RhNi3 (I4/mmm), (100) surface, 3.5 Å film | HSEsol | WF: 4.7 eV
NaScP2S6 (No. 43), Ge substitutional on P, doped with 12.5% germanium | SCAN0 | theoretical maximum gap around the Fermi energy: 2.812 eV | theoretical HOMO-LUMO gap: 1.705 eV | net μ_spin per cell: 1 μB | maximum local spin moment: 0.112 μB
Fe5PtPdNi3(010) surface (No. 38), film thickness 7.2 Å | DFT (PBEsol) | theoretical band gap: 0.0 eV
ScCoH3 (Cmcm), neutral H interstitial, 40-atom cell, from the pure elements | r2SCAN meta-GGA (remark: doubtful: it includes the strain energy of another functional's geometry) | formation enthalpy: 0.4 eV